First-principles data

[r2SCAN+SOC] Mg-Hf-Pt-Zn compound MgHfPtZn (F-43m), neutral Hf-on-Mg antisite defect, 32-atom cell, μ_i = μ_i(pure element) (remark: doubtful: it includes the strain energy of another functional's geometry): E_form = 0.1 eV
[HSE06 hybrid DFT] rocksaline MoMgN2, substitutional Sn on the Mg site, 1 of 8 replaced (remark: doubtful: it includes the strain energy of another functional's geometry): substitution energy E_sub = 6.4 eV
[AM05] indium gallium arsenide InGaAs2 (P-4m2), (100)-oriented surface, 6.2-Å-thick slab (remark: doubtful: it includes the strain energy of another functional's geometry): specific surface energy = 0.6 J m⁻²
[PET-OMat-S (machine-learned potential)] La-Y-In compound La4YIn5 (P4/mmm), (110)-oriented surface, 5.4-Å-thick slab: specific surface energy = 0.7 J m⁻²